Computed values

crystal & system & functional & remark & result \\
\hline
aq. reaction producing HCl + Ge(OH)(GeH$_{3}$)$_{3}$ from HOCl + GeH(GeH$_{3}$)$_{3}$ & undissociated molecules at 1 mol/L in pure water, no explicit solvent & ωB97M-V/SMD//B3LYP-D4 & checked against only a few measurements & ΔG at 25 °C -263.5 kJ mol⁻¹; ΔE$_{rxn}$ (electronic) -268.5 kJ mol⁻¹ \\
aqueous reaction HOOCCOOH + Mo(O)2(OH)(OMo(O)2(OH)) → Mo(O)2(OH)(OC(O)(C(O)(OH))) + Mo(O)2(OH)2 & undissociated molecules at 1 mol/L in pure water, no explicit solvent & r2SCAN-D4/SMD//B3LYP-D4 & checked against only a few measurements & ΔG at 25 °C 30.1 kJ mol⁻¹ \\
aq. reaction producing CH$_{3}$COOH + SiH(NH$_{2}$)$_{2}$(OSiH$_{3}$) from CH$_{3}$C(O)OOH + SiH(NH$_{2}$)$_{2}$(SiH$_{3}$) & undissociated molecules at 1 mol/L in pure water, no explicit solvent & LC-ωPBE-D3(BJ)/SMD//B3LYP-D4 & checked against only a few measurements & ΔG at 25 °C -536.7 kJ mol⁻¹ \\
solution-phase reaction SnF$_{3}$(OSi(OH)$_{3}$) + H$_{3}$PO$_{4}$ = SnF$_{3}$(OP(O)(OH)$_{2}$) + Si(OH)$_{4}$ (as written, in water) & undissociated molecules at 1 mol/L in pure water, no explicit solvent & LC-ωPBE-D3(BJ)/SMD//B3LYP-D4 & checked against only a few measurements & ΔG at 25 °C 5.5 kJ mol⁻¹ \\
the aqueous reaction SiF3(SiH2CH3) + H2O2 → SiF3(OSiH2CH3) + H2O & undissociated molecules at 1 mol/L in pure water, no explicit solvent & ωB97M-V/SMD//B3LYP-D4 & checked against only a few measurements & ΔG at 25 °C -545.6 kJ mol⁻¹; ΔE$_{rxn}$ (electronic) -562.6 kJ mol⁻¹ \\
conversion of H2O2 and AlCl2(SbH2)(H2O) to H2O and AlCl2(OSbH2)(H2O) in an aqueous medium & undissociated molecules at 1 mol/L in pure water, no explicit solvent & ωB97M-V/SMD//B3LYP-D4 & checked against only a few measurements & ΔG at 25 °C -440.8 kJ mol⁻¹; ΔE$_{rxn}$ (electronic) -452.1 kJ mol⁻¹ \\
the aqueous reaction H2O + TiF3(OSi(OH)3) → Si(OH)4 + TiF3(OH) & undissociated molecules at 1 mol/L in pure water, no explicit solvent & ωB97M-V/SMD//B3LYP-D4 & checked against only a few measurements & ΔG at 25 °C -0.8 kJ mol⁻¹; ΔE$_{rxn}$ (electronic) 22.0 kJ mol⁻¹ \\
the aqueous reaction HF + H16Ge10O (SMILES [OH][Ge]12[GeH2][GeH]3[GeH2][GeH]([GeH2][GeH]([GeH2]3)[GeH2]1)[GeH2]2) → H17FGe10O (SMILES [OH][Ge]1([F])[GeH2][GeH]2[GeH2][GeH]([GeH3])[GeH2][GeH]([GeH2]2)[GeH2]1) & undissociated molecules at 1 mol/L in pure water, no explicit solvent & LC-ωPBE-D3(BJ)/SMD//B3LYP-D4 & checked against only a few measurements; the continuum hydrates HF too weakly & ΔG at 25 °C -7.5 kJ mol⁻¹ \\
the aqueous reaction HOCl + Si(OH)2(SiH3)2 → HCl + Si(OH)2(SiH3)(OSiH3) & undissociated molecules at 1 mol/L in pure water, no explicit solvent & ωB97M-V/C-PCM//B3LYP-D4 & checked against only a few measurements & ΔG at 25 °C -466.6 kJ mol⁻¹ \\
aqueous reaction C6H16Si4 (SMILES C1[SiH]2C[SiH]3C[SiH]1C[SiH](C2)C3) + HF → C6H17FSi4 (SMILES C[SiH]1C[SiH]2C[SiH](F)C[SiH](C1)C2) & undissociated molecules at 1 mol/L in pure water, no explicit solvent & DLPNO-CCSD(T)/CBS//B3LYP-D4 plus ωB97M-V/SMD solvation & checked against only a few measurements; the continuum hydrates HF too weakly & ΔG at 25 °C -93.7 kJ mol⁻¹ \\
formation of Ta(O)(OH)$_{2}$(NH$_{2}$) and Ta(O)(OH)$_{3}$ from NH$_{3}$ and Ta(O)(OH)$_{2}$(OTa(O)(OH)$_{2}$) in an aqueous medium & undissociated molecules at 1 mol/L in pure water, no explicit solvent & ωB97M-V/SMD//B3LYP-D4 & checked against only a few measurements & ΔG at 25 °C 57.2 kJ mol⁻¹; ΔE$_{rxn}$ (electronic) 70.8 kJ mol⁻¹ \\
aqueous reaction HF + H16GeOSi9 (SMILES O[Si]12[SiH2][SiH]3[SiH2][SiH]([SiH2][SiH]([SiH2]3)[GeH2]1)[SiH2]2) → H17FGeOSi9 (SMILES O[Si]1(F)[SiH2][SiH]2[SiH2][SiH]([GeH3])[SiH2][SiH]([SiH2]2)[SiH2]1) & undissociated molecules at 1 mol/L in pure water, no explicit solvent & PBE0-D3(BJ)/SMD//B3LYP-D4 & checked against only a few measurements; the continuum hydrates HF too weakly & ΔG at 25 °C -55.6 kJ mol⁻¹ \\
aq. reaction producing H$_{2}$SO$_{4}$ + SiF$_{2}$(OH)(OCH$_{2}$SiH$_{3}$) from S(O)$_{2}$(OH)(OOH) + SiF$_{2}$(OH)(CH$_{2}$SiH$_{3}$) & undissociated molecules at 1 mol/L in pure water, no explicit solvent & LC-ωPBE-D3(BJ)/SMD//B3LYP-D4 & checked against only a few measurements & ΔG at 25 °C -318.4 kJ mol⁻¹ \\
aqueous reaction CH3C(O)OOH + H12OSi6 (SMILES O[SiH]1[SiH2][SiH2][SiH2][SiH2][SiH2]1) → CH3COOH + H12O2Si6 (SMILES O[SiH]1O[SiH2][SiH2][SiH2][SiH2][SiH2]1) & undissociated molecules at 1 mol/L in pure water, no explicit solvent & r2SCAN-D4/SMD//B3LYP-D4 & checked against only a few measurements & ΔG at 25 °C -496.8 kJ mol⁻¹ \\
aq. reaction producing SiH$_{3}$(NH$_{2}$) + Si(OOH)(OSiH$_{3}$)$_{3}$ from H$_{2}$O$_{2}$ + Si(OSiH$_{3}$)$_{3}$(NHSiH$_{3}$) & undissociated molecules at 1 mol/L in pure water, no explicit solvent & LC-ωPBE-D3(BJ)/SMD//B3LYP-D4 & checked against only a few measurements & ΔG at 25 °C -0.9 kJ mol⁻¹ \\